Within transition-state theory on HSE06-D3(BJ)//r2SCAN+rVV10, tetrakis(dimethylamido)hafnium adsorbed on a full inhibitor layer of FC6H4NH2 (bound by FC6H4NH2 + OH* → C6H5NF* + H2O; 3.3 per nm²), less one molecule per cell, on amorphous HfO2 film surface with an areal OH density of 6.7/nm² (1.19 nm² surface unit cell) (remark: not checked against measurements; one patch of a glass that a learned potential made; with estimated vibrations) is found to have an Arrhenius activation energy of molecular desorption at 250 °C of 1.19 eV, a log10 of the first-order rate constant for molecular desorption in s⁻¹ at 150 °C of 4.9, a log10 of the first-order rate constant for molecular desorption in s⁻¹ at 250 °C of 7.6 and a log10 of the first-order rate constant for molecular desorption in s⁻¹ at 350 °C of 9.4. Within transition-state theory on optB88-vdW//r2SCAN+rVV10, HfCl4 adsorbed on a full inhibitor layer of 1,3-diisopropylimidazol-2-ylidene (bound by IiPr → C9H15N2* + ½ H2; 1.9 per nm²), less one molecule per cell, on pristine Ru(0001) (1.57 nm² surface unit cell) (remark: not checked against measurements; with estimated vibrations) is found to have an Arrhenius activation energy of molecular desorption at 250 °C of 2.77 eV, a log10 of the first-order rate constant for molecular desorption in s⁻¹ at 150 °C of -15.4, a log10 of the first-order rate constant for molecular desorption in s⁻¹ at 250 °C of -9.1 and a log10 of the first-order rate constant for molecular desorption in s⁻¹ at 350 °C of -4.8. Within transition-state theory on r2SCAN+rVV10, MoCl5 adsorbed on a full inhibitor layer of (3-aminopropyl)triethoxysilane (bound by APTES → SiC7H18NO2* + C2H5O*; 1.3 per nm²), less one molecule per cell, on pristine W(110) (1.48 nm² surface unit cell) (remark: not checked against measurements; with estimated vibrations) is found to have an Arrhenius activation energy of molecular desorption at 400 °C of 7.04 eV, a log10 of the pre-exponential factor for molecular desorption in s⁻¹ at 400 °C of 18.7, a log10 of the first-order rate constant for molecular desorption in s⁻¹ at 250 °C of -49.2, a log10 of the first-order rate constant for molecular desorption in s⁻¹ at 400 °C of -34.1 and a log10 of the first-order rate constant for molecular desorption in s⁻¹ at 550 °C of -24.5. HfCl4 adsorbed on a full inhibitor layer of (dimethylamino)trimethylsilane (bound by SiMe3(NMe2) + H* → SiC3H9* + C2H7N; 2.5 per nm²), less one molecule per cell, on hydroxylated α-cristobalite SiO2(101) (4.9 single silanols/nm²) (1.63 nm² surface unit cell) was studied in transition-state theory on optB88-vdW//r2SCAN+rVV10 (remark: not checked against measurements; with estimated vibrations), where its Arrhenius activation energy of molecular desorption at 250 °C equals 1.21 eV, its log10 of the first-order rate constant for molecular desorption in s⁻¹ at 150 °C equals 3.8, its log10 of the first-order rate constant for molecular desorption in s⁻¹ at 250 °C equals 6.5 and its log10 of the first-order rate constant for molecular desorption in s⁻¹ at 350 °C equals 8.4. RuO4 adsorbed on a full inhibitor layer of butanoic acid (bound by nPrCOOH → C4H7O2* + ½ H2; 5.6 per nm²), less one molecule per cell, on TiN(100) (clean surface) (1.78 nm² surface unit cell) was studied in transition-state theory on r2SCAN+rVV10 (remark: not checked against measurements; with estimated vibrations), where its Arrhenius activation energy of molecular desorption at 250 °C equals 5.33 eV, its log10 of the pre-exponential factor for molecular desorption in s⁻¹ at 250 °C equals 17.8, its log10 of the first-order rate constant for molecular desorption in s⁻¹ at 150 °C equals -45.7, its log10 of the first-order rate constant for molecular desorption in s⁻¹ at 250 °C equals -33.6 and its log10 of the first-order rate constant for molecular desorption in s⁻¹ at 350 °C equals -25.3. MoCl5 adsorbed on a full inhibitor layer of aniline (bound by aniline → C6H6N* + H*; 3.6 per nm²), less one molecule per cell, on bare CoSi2(111) with the surface stacking sequence Si/Co/Si (1.10 nm² surface unit cell) was studied in transition-state theory on optB88-vdW//r2SCAN+rVV10 (remark: not checked against measurements; with estimated vibrations), where its Arrhenius activation energy of molecular desorption at 400 °C equals 1.95 eV, its log10 of the first-order rate constant for molecular desorption in s⁻¹ at 250 °C equals 0.1, its log10 of the first-order rate constant for molecular desorption in s⁻¹ at 400 °C equals 4.3 and its log10 of the first-order rate constant for molecular desorption in s⁻¹ at 550 °C equals 6.9. Within transition-state theory on r2SCAN+rVV10, (cyclopentadienyl)trimethoxohafnium adsorbed on a full inhibitor layer of butanethiol (bound by BuSH → C4H9S* + ½ H2; 6.1 per nm²), less one molecule per cell, on pristine Cu(111) (1.48 nm² surface unit cell) (remark: not checked against measurements; with estimated vibrations) is found to have an Arrhenius activation energy of molecular desorption at 250 °C of 0.72 eV, a log10 of the pre-exponential factor for molecular desorption in s⁻¹ at 250 °C of 18.3, a log10 of the first-order rate constant for molecular desorption in s⁻¹ at 150 °C of 9.8, a log10 of the first-order rate constant for molecular desorption in s⁻¹ at 250 °C of 11.4 and a log10 of the first-order rate constant for molecular desorption in s⁻¹ at 350 °C of 12.5.